First-principles data

Crystal; Symmetry; System; Theory; Remark; Result
tetragonal NbScO4; P-4m2; -; DFT-LDA; -; orientationally averaged effective hole mass (harmonic average) 1.238 m_0
InGa2N3; P3m1; -; DFT-LDA; -; orientationally averaged effective hole mass (harmonic average) 0.309 m_0
trigonal Ge3N4; P31c; -; PBE+D3(BJ); doubtful; orientationally averaged effective hole mass (harmonic average) 1.384 m_0
rhombohedral YbNaTe2; R-3m; -; mBJ+SOC; 4f levels left out; orientationally averaged effective hole mass (harmonic average) 0.348 m_0
NaLaGe2O6; I-42m; -; WC; doubtful; orientationally averaged effective hole mass (harmonic average) 1.971 m_0
cubic perovskite SnPbO3; -; -; GGA-PBEsol; doubtful; orientationally averaged effective hole mass (harmonic average) 1.424 m_0
rhombohedral CuLuO2; R-3m; at p = 1.5 GPa; mBJ; doubtful; orientationally averaged effective hole mass (harmonic average) 3.256 m_0
tetragonal ordered PbZr0.5Ti0.5O3; P4mm; uniaxial ε_[100] = +1.5%, ε⊥ = 0; GGA-PBEsol; doubtful; orientationally averaged effective hole mass (harmonic average) 0.513 m_0
monoclinic ordered Rb0.5Na0.5HO; Pm; -; GGA-PBEsol; doubtful; orientationally averaged effective hole mass (harmonic average) 1.652 m_0
rhombohedral AlCuAsCl; R3m; (0001) plane strained biaxially by -2.4%; vdW-DF-cx; -; "orientationally averaged effective hole mass (harmonic average) 0.334 m_0; energy relative to the unstrained structure 9.149 meV atom⁻¹; average in-plane normal stress (+ tensile, − compressive) -2.887 GPa"
rhombohedral TlGeI3; R3m; -; r²SCAN; -; orientationally averaged effective hole mass (harmonic average) 0.191 m_0
hexagonal ordered Ti0.5Hf0.5C; P63mc; -; GGA-PBE; -; orientationally averaged effective hole mass (harmonic average) 0.737 m_0
tetragonal ordered Hf0.75Zr0.25O2; I-42m; in the unit cell of Hf3TiO8; r²SCAN+SOC; doubtful; orientationally averaged effective hole mass (harmonic average) 1.280 m_0
tetragonal Ta2MgO6; P42/mnm; at p = 16 GPa; GLLB-SC; -; orientationally averaged effective hole mass (harmonic average) 1.769 m_0
trigonal ordered Ga0.5Al0.5N; P3m1; (0001) plane strained biaxially by -1.2%; GGA-PBE; -; "orientationally averaged effective hole mass (harmonic average) 0.706 m_0; energy relative to the unstrained structure 4.524 meV atom⁻¹; average in-plane normal stress (+ tensile, − compressive) -5.363 GPa"
monoclinic ordered GaP0.875Sb0.125; Cm; -; GLLB-SC; -; orientationally averaged effective hole mass (harmonic average) 0.236 m_0
tetragonal Ag2NaPS4; P-42c; -; DFT-LDA; doubtful; orientationally averaged effective hole mass (harmonic average) 1.117 m_0
cubic ordered Ge0.5Si0.5O2; F-43m; in the unit cell of SnSiO4; r²SCAN; doubtful; orientationally averaged effective hole mass (harmonic average) 1.829 m_0
Be4SeTe3; P-4m2; -; rVV10; -; orientationally averaged effective hole mass (harmonic average) 0.301 m_0
tetragonal ordered Mg0.5Zn0.5Se; P-4m2; -; GGA-PBEsol; -; orientationally averaged effective hole mass (harmonic average) 0.334 m_0
monoclinic Pb3Cd5Te8; Cm; in the unit cell of Cd5Hg3Te8; GGA-PBE; -; orientationally averaged effective hole mass (harmonic average) 0.470 m_0
LaBiSc2O6; P-3m1; -; vdW-DF2; -; orientationally averaged effective hole mass (harmonic average) 1.616 m_0
KLuS2; R-3m; at 0.5 GPa; DFT-LDA; -; orientationally averaged effective hole mass (harmonic average) 0.446 m_0
rhombohedral TaInK4Cl12; R-3m; (0001) plane strained biaxially by +3%; GGA-PBEsol; -; "orientationally averaged effective hole mass (harmonic average) 2.308 m_0; energy relative to the unstrained structure 2.078 meV atom⁻¹; average in-plane normal stress (+ tensile, − compressive) 0.550 GPa"